First-principles data

- Ga4Al2P5As in Cm: GW (G0W0@PBE) calculated band gap 2.1 eV
- GaAlSb2 in Cm, Cm site ordering, fraction of unlike pairs = 56%: DFT-r2SCAN calculated band gap 0.9 eV
- Ni2GaAs in Pmc21, sheared by +4.5% between the [010] and [001] axes: vdW-DF-C09 calculated band gap 0.0 eV
- In2GaScTe6 in P-6m2: DFT-PBEsol calculated band gap 0.0 eV